Within rVV10, a two-dimensional structure of rhombohedral Te₂W (#160) (thickness of 2 layers) (remark: doubtful) is found to have an electron affinity of 3.88 eV.
A two-dimensional structure of rhombohedral SSb₂Te₂ (#160) (thickness of 2 layers) was studied in HSE06@PBE (remark: doubtful), where its electron affinity equals 5.16 eV.
a trigonal HgTe(10-10) slab (#154) (5.5 Å slab) was studied in DFT-PBE, where its electron affinity equals 4.12 eV. Experimentally, HgTe (F-43m) has an electron affinity of 5.5 eV.
Within DFT-PBEsol, the (010) surface of CdP4 (P21/c) (7.7 Å film) (remark: doubtful: the cells may differ in a second way, such as a distortion that only some of them made, so their differences needn't come from the stated change) is found to have an electron affinity of 4.41 eV.
Within DFT-PBEsol, the (11-20) surface of MgInAlO4 (R3m) (4.9 Å film) is found to have an electron affinity of 3.92 eV.
The (100) surface of Ga4AlP5 (I-4m2) (7.8 Å film) was studied in DFT-PBE, where its electron affinity equals 4.13 eV.
Within DFT (LDA), a thin film exposing the (010) face of MgO₃Zn₂ (t_film ≈ 15 Å, surface ∥ parent {110}_cubic) is found to have an electron affinity of 5.07 eV.
a hexagonal AsBrCaCd(11-20) slab (#187) (9.6 Å slab) was studied in DFT-HSE06, where its electron affinity equals 2.72 eV.
Within optB88-vdW, a two-dimensional structure of monoclinic MoS₂Se₂W (#8) (1-layer) is found to have an electron affinity of 4.16 eV.
Within HSE06@PBE, an orthorhombic As₃Ga₂In(100) slab (#44) (4.1 Å slab) is found to have an electron affinity of 3.36 eV.
an orthorhombic AgLiS(100) slab (#63) (6.8 Å slab) was studied in DFT (LDA), where its electron affinity equals 3.21 eV.
A thin film exposing the (001) face of GeO₂ (≈7 Å thick, Ge → Sn substitution at the outermost Ge sites) was studied in DFT-r2SCAN, where its electron affinity equals 5.28 eV.
Within DFT-HSE06, a tetragonal GeO₄Zr(100) slab (#119) (3.8 Å slab) is found to have an electron affinity of 3.95 eV.
Within PBE+D3(BJ), a B1 FRb(001) slab (17.2 Å slab) is found to have an electron affinity of 0.81 eV.
The (110) surface of chalcopyrite AgGaSe2 (I-42d) (4.2 Å film) was studied in DFT (LDA), where its electron affinity equals 4.07 eV.
The (110) surface of stishovite (O₂Si) (12.0 Å slab) was studied in HSE06@PBE, where its electron affinity equals 3.46 eV. In experiments on O2Si (amorphous), the electron affinity is 0.9 eV (298 K).